Calculated properties

α-cristobalite SiO2(101) with a single-silanol density of 4.9 nm⁻², band of the Ge-O stretch of O bonded to Ge and Hf (mixed with the Hf-O stretch of O bonded to Ge and Hf; one mode per cell) at the reacting site after the step Ge-O-H* + HfCl4 → Ge-O-HfCl3* + HCl (earlier: GeCl4 binds at O-H and loses Cl as HCl, then H2O replaces the grafted group's Cl with OH, releasing HCl (three times)), 1.6 nm² cell by PBEsol (remark: not checked against measurements; the product may have lower forms) → infrared intensity (per cell, field normal to the surface) 43 km/mol
amorphous Ga-Zn oxide (Ga:Zn = 2:1), Zn atom (bonded to 4 O at 1.97 to 2.02 Å), defect-free, quenched sample 6 by LAK on r2SCAN geometries (remark: such values missed their lab check; a learned potential made the glass; the sign means little, as η is near 1) → quadrupole coupling C_Q of ⁶⁷Zn -5.8 MHz
AuAl2 (purple gold) [No. 225], vacancy-mediated K diffusion, on Al's site, paired with a vacancy of Al, rich limits set by the pure elements or spontaneous vacancies, ignoring other compounds by optB86b-vdW on r2SCAN geometries (remark: the same calculation in r2SCAN missed its lab check; may not be converged with the cell's size; diffusion in real samples may be far faster) → activation energy of diffusion with equilibrium vacancies (Au-rich) 0.87 eV, activation energy of diffusion with equilibrium vacancies (Al-rich) 1.53 eV
HfO2 on In3GaZn2O8 (both amorphous), O vacancy (charge 0; 4.0 Å into the amorphous In3GaZn2O8 from the interface; nearest its centre are O at 1.5 Å, In at 2.0 Å and Zn at 2.1 Å) in a stack by PBEsol on HSE06 geometries (remark: atoms' shifts narrowly missed their lab check; one small model of the interface; includes a wider rearrangement of the stack; atoms move off their sites; the defect has rebonded away from its first site) → initial-state O 1s binding-energy shift caused by the defect (one atom 2.9 Å from the defect's centre) -0.15 eV, initial-state O 1s binding-energy shift caused by the defect (one atom 3.1 Å from the defect's centre, the lower in value of 2 sorts there) 0.32 eV, initial-state O 1s binding-energy shift caused by the defect (one atom 3.1 Å from the defect's centre, the higher in value of 2 sorts there) 0.57 eV, initial-state O 1s binding-energy shift caused by the defect (one atom 3.4 Å from the defect's centre, the lower in value of 2 sorts there) -0.38 eV, initial-state O 1s binding-energy shift caused by the defect (one atom 3.4 Å from the defect's centre, the higher in value of 2 sorts there) -0.04 eV, initial-state O 1s binding-energy shift caused by the defect (one atom 3.5 Å from the defect's centre, the lower in value of 2 sorts there) -0.26 eV
reaction Rh(CH2CHCH2)* → Rh* + CH2CHCH2* on Al/Rh-terminated RhAl(110) precovered with 3.0 Cl per nm², 1.01 nm² cell by rev-vdW-DF2 (remark: this method missed its lab check on clean surfaces' barriers; DFT didn't follow the whole path) → reverse activation barrier from the separately adsorbed products 0.88 eV, energy of the transition state less that on the clean surface, both relative to the gas 0.04 eV
SiO2/GaN (polar faces), Si atom (bonded to 3 O at 1.60 to 1.72 Å and 1 N at 1.73 Å; 1.5 Å from the defect's centre; 1.0 Å into the amorphous SiO2 from the interface at the N face (000-1) of GaN) at an O vacancy (charge +2; 1.7 Å into the amorphous SiO2 from the interface at the N face (000-1) of GaN) in a stack by PBEsol ΔSCF on HSE06 geometries (remark: atoms' shifts narrowly missed their lab check; one small model of the interface; atoms move off their sites; the frozen core made Si's shifts 12% too large in test molecules) → core-level Si 2p binding-energy shift (relative to the same atom without the defect) 2.03 eV, initial-state part of the Si 2p shift (relative to the same atom without the defect) 2.14 eV, final-state (screening) part of the Si 2p shift (relative to the same atom without the defect) -0.11 eV
the reaction Ir(acac)(CO)2* → Ir(acac)(CO)* + CO* on Ir(111) precovered with 5.6 NH per nm², 1.61 nm² cell, acac: acetylacetonate by optB88-vdW//rev-vdW-DF2 (remark: the same calculation in rev-vdW-DF2 missed its lab check on clean surfaces' barriers; the layer has a lower arrangement that the search missed; the search may have missed a lower arrangement of the layer) → activation barrier from the adsorbed reactant 0.74 eV, energy of the transition state relative to the gas-phase reactant -1.72 eV, energy of the transition state less that on the clean surface, both relative to the gas 0.83 eV
TaSi2 (tantalum disilicide) [No. 180], vacancy-mediated Os diffusion, on Ta's site, paired with a vacancy of Ta by RPBE on r2SCAN geometries (remark: not checked against measurements; an upper bound; activation energies built on it missed their lab check) → migration barrier (in all three dimensions) 5.60 eV, top of the highest hop in which the guest moves (above the lowest guest-vacancy pair) 4.38 eV
SiHCl3 on CH3-covered, Si-terminated NbSi2(10-12) (CH3 coverage 7.8 nm⁻²), 1.53 nm² cell by rev-vdW-DF2 (remark: this method missed its lab check on clean surfaces; the surface itself rearranges; may include a further rebuilding of the surface) → adsorption energy (negative if bound) -0.33 eV
rutile GeO2 [P42/mnm], Cu on Ge's site, charge +1, spin 2, about C2v symmetry, nucleus: Cu with 6 O at 1.90 to 1.98 Å, part of the defect and with the most spin by PBEsol on HSE06 geometries (remark: not checked against measurements; not a gapped ground state in this method; the sign means little, as η is near 1) → quadrupole coupling eQVzz/h of ⁶³Cu 0.39 MHz
breaking by OH⁻ in the presence of N(CH3)4⁺, in water, of the Si-Si bond of an edge SiF2-Si on a ten-atom silicon cage capped with H (a (100)-face cluster model of silicon), 3 further explicit waters, etchant at 1 mol/L, its parts already together, associative path by LC-ωPBE-D3(BJ)/SMD//B3LYP-D4 (remark: this method missed its lab check; no saddle was found, so a constrained structure stands in for it) → Gibbs energy of the first transition state relative to the separated reactants (Si-O forms and H transfer, 25 °C) 37.3 kJ/mol
heavily doped BP (F-43m) with 1.56% substitution of P by Se ([Se] = 6.7×10²⁰ cm⁻³), periodic array of neutral dopants, at the undoped r2SCAN lattice, no spin-orbit coupling by TASK on r2SCAN geometries (remark: not checked against measurements) → band velocity relative to the undoped band's (corrected for the array's band folding, at the Fermi surface) 0.98, spectral weight kept by the unfolded band (at the Fermi surface) 95 %, share of the band on Se (at the Fermi surface) 2.5 %, share of the band on the replaced atom before doping (at the Fermi surface) 1.0 %
SiHI2 adsorbed on a PtSi(011) slab (axes b < a < c), Si-terminated and precovered with 5.1 F per nm², 1.58 nm² cell by rev-vdW-DF2 → shortest bond from adsorbate Si to surface Pt 2.43 Å, longest I-Si bond length within the adsorbate 2.54 Å, Si-H bond length within the adsorbate 1.49 Å
ferroelectric Pca2_1 Hf0.5Zr0.5O2(001) film sandwiched between Mo(110) electrodes under short-circuit conditions, 8 cation planes thick, ordered alloy, bcc Mo strained to fit the film, abrupt single-domain model, polarization counted from cubic fluorite, polarized from bottom to top, with one added O atom between cation planes 4 and 5 from the bottom, one per 79 Å², neutral cell, planes counted from the interface that the polarization points away from by r2SCAN+rVV10 (remark: not checked against measurements) → mean cation Bader charge in cation plane 7 2.66 e, mean cation Bader charge in cation plane 8 2.27 e
cathodic half-reaction [Cu(C6H8N3O2)(H2O)4]⁺ + e⁻ → [Cu(C6H8N3O2)(H2O)] + 3 H2O in aqueous medium, ligand, in any protonation state: L-histidinate by LC-ωPBE-D3(BJ)/SMD//B3LYP-D4 with no outer waters and a literature proton hydration energy (remark: the same calculation in ωB97M-V/SMD missed its lab check; the method's mean absolute error on like measurements is 0.44 V) → standard reduction potential vs SHE 0.37 V
gaseous Si(OtBu)2, name: bis(tert-butoxo)silicon by binary-encounter-Bethe (BEB) theory on Hartree-Fock orbitals with an ωB97M-V threshold (remark: this method missed its lab check) → peak total electron-impact ionization cross section 26.2 Å²
Si2N2O (disilicon dinitride oxide), Si recoil, sinoite structure, axes c < b < a, bonded to 3 N and 1 O, 200-atom cell at 0 K, kicked along [-0.32 1 -0.84], 36° from pointing at a bonded neighbour, on a line that passes 1.0 Å from the O atom 3.6 Å ahead, one trajectory after a recoil of 61.6 eV by r2SCAN molecular dynamics → potential energy over the perfect crystal's (at 3.29 fs) 9.23 eV, potential energy over the perfect crystal's (at 4.99 fs) 14.51 eV, potential energy over the perfect crystal's (at 7.5 fs) 14.51 eV, potential energy over the perfect crystal's (at 10.95 fs) 19.41 eV, potential energy over the perfect crystal's (at 16.13 fs) 24.96 eV, potential energy over the perfect crystal's (at 25.22 fs) 32.72 eV
cubic Y2O3 [Ia-3], N on O's site, net spin 0 μB at charge +1 and 1 μB at charge 0 by HSE06 (remark: one charge is never the lowest (negative U); the spin is unsure; a lower electronic state was found; such values missed their lab check) → relaxation energy (charge +1, from the geometry of charge 0) 1.96 eV, relaxation energy (charge 0, from the geometry of charge +1) 4.23 eV
H_i close to the Si(001)–HfO2 boundary, 0.5 Å into the Si from interface 2, the lower (001) face of Si against HfO2, bonded to 1 O at charge +1, bonded to 2 Hf at charge -1, Fermi level at the VBM of Si, against H2 molecules by HSE06 (remark: one site in one model; its depth differs with its charge; not checked against measurements) → formation energy (charge +1) -0.68 eV, formation energy (charge -1) 1.09 eV
gas-phase dissociative ionization e⁻ + AlMe2(NC4H8) → AlMe(NC4H8) + CH3⁺ + 2 e⁻, ligand: pyrrolidino by PBE0-D3(BJ)//ωB97X-D3(BJ) (remark: not checked against measurements) → thermochemical threshold energy at 0 K 13.41 eV
amorphous In-Ga-Zn oxide (In:Ga:Zn = 1:3:6), In atom (neighbours O at 2.04, 2.08, 2.17, 2.20 and 2.25 Å; nearest metal Ga at 3.11 Å; 2.75 Å from the defect) at an O vacancy holding one H (charge 0; as H on metal; the missing O was bonded to 1 In, 2 Ga and 1 Zn; nearest metals Zn at 1.7 Å, Ga at 1.9 Å, Ga at 2.3 Å, In at 2.7 Å and Ga at 3.2 Å) by HSE06 on r2SCAN geometries (remark: not checked against measurements; a learned potential made the glass; it may ionize in a larger cell; this method's Ga and In couplings were 30 to 70% too small in two measured radicals; the isotropic part lacks core polarization; this form is never the stable one in HSE06) → isotropic ¹¹⁵In hyperfine coupling 191 MHz, principal ¹¹⁵In hyperfine value (smallest in size) 189 MHz, principal ¹¹⁵In hyperfine value (middle in size) 190 MHz, principal ¹¹⁵In hyperfine value (largest in size) 194 MHz
GaSb (gallium(III) antimonide), S dopant on a Sb site, charge +1, no free-carrier scattering by PBEsol (partly with r2SCAN force constants) + T-matrix and Boltzmann transport (remark: the same calculation in r2SCAN missed its lab check on dopants that give free carriers; the defect's scattering is probably a little low; the host's gap nearly or wholly closes in this functional) → threshold defect concentration (lowering the lattice thermal conductivity at 300 K by 10%) 2.3e+19 cm⁻³, threshold defect concentration (lowering the lattice thermal conductivity at 300 K by 50%) 3.4e+20 cm⁻³
hydrogen-terminated silicon (110) with one Si-H bond per top-layer atom, etch step H(g) → H (on the site's neighbour Si), with the surface's Si-Si parted (the first reaction of H• near the Si-Si chain bond of (*Si)(*SiH)2SiH), 1.25 nm² cell by r2SCAN+rVV10 (remark: its k-points omit Γ, so the gap may be too wide) → highest occupied level of the slab (before the step, relative to vacuum) -5.31 eV, lowest unoccupied level of the slab (before the step, relative to vacuum) -3.23 eV
non-crystalline In-Zn oxide of metal composition In:Zn = 1:5, O atom (neighbours Zn at 1.98 Å (which has 4 O), Zn at 2.02 Å (4 O), Zn at 2.02 Å (4 O), In at 2.13 Å (4 O); 4.78 Å from the defect) at an O vacancy holding one H (charge 0; as H on metal; the missing O was bonded to 1 In and 3 Zn; nearest metals Zn at 1.9 Å, Zn at 2.2 Å, Zn at 2.2 Å, In at 2.7 Å and Zn at 3.1 Å) by r2SCAN (remark: a learned potential made the glass; it may ionize in a larger cell; this form is never the stable one in HSE06) → net s spin on the atom (in its PAW sphere) 0.004 electrons, net p spin on the atom (in its PAW sphere) 0.046 electrons
Ni-Al compound Ni2Al3 [No. 164], Br in an interstitial position, another low site, Br next to 6 Al and 1 Ni, host Ni displaced off the lattice sites, 0.78 Å from the nearest ideal Ni site by r2SCAN (remark: not checked against measurements; the lowest interstitial has a host atom off its site, which may take a high barrier to reach) → relative energy (above r2SCAN's most stable site, which has Br next to 7 Al, host Ni displaced off the lattice sites; without zero-point energy) 0.07 eV
Ge (germanium), S-vacancy complex (S_Ge–V_Ge), at the measured lattice, charge -1, spin 1/2, about Cs symmetry, nucleus: Ge with 3 Ge at 2.48 to 2.53 Å, with the most spin, mean of 2 alike by r2SCAN on HSE06 geometries (remark: probably depends on the cell's size; sensitive to the k-mesh; the isotropic part lacks core polarization) → isotropic ⁷³Ge hyperfine coupling a -168 MHz, axial ⁷³Ge hyperfine coupling b (A∥ = a + 2b) -6.22 MHz
gas-phase reaction [In(OMe)]2 → 2 In(OMe) by a collision-limit estimate on ωB97M(2)//PBE0-D3(BJ) (remark: not checked against measurements) → log10 of an upper bound on the high-pressure rate constant in s⁻¹ (200 °C) 1.0
regular Si-Si bond with added F near the interface of SiO2 on Si0.75Ge0.25(001) strained to Si, 1.6 Å into the Si0.75Ge0.25 from interface 1 by HSE06 (remark: one site in one model; its depth differs with its charge) → net spin moment (charge state -1) 0.00 μB, length of the F atom's shortest bond, to Si (charge state -1) 1.678 Å, intrinsic atomic orbital (IAO) charge of the F atom (charge state -1) -0.58 e
α-aluminium oxide, La dopant on an Al site, in its lowest form at each charge by HSEsol (remark: not checked against measurements) → relaxation volume (charge +2, Fermi level at the valence band top) 19.2 Å³, relaxation volume (charge +2, Fermi level at the conduction band bottom) 35.1 Å³
CuH adsorbed on Al/Cu-terminated θ-CuAl2(101) by rev-vdW-DF2 → net Bader charge on the adsorbate -1.31 e, work function change on adsorption (one adsorbate per 1.41 nm²) 0.01 eV, highest harmonic wavenumber of the adsorbate 1321 cm-1
diffusion of the pair of substitutional W and a vacancy on Al sites in bulk Al3Sc by PBEsol (remark: the same calculation in r2SCAN missed its lab check) → migration barrier 2.22 eV
HfZrO4 (hafnium zirconate) [No. 7], Ga–Ta defect pair (Ga_Hf–Ta_Hf), polar orthorhombic phase, Hf and Zr in alternate (001) planes, charge +1, spin 1/2, about C1 symmetry, nucleus: O with 1 Hf at 2.03 Å, 1 Ga at 2.04 Å and 1 Zr at 2.16 Å, 2.53 Å from the atom with the most spin by HSE06 (remark: a lower, rearranged state exists) → net p spin on the atom (in its PAW sphere) 0.085 electrons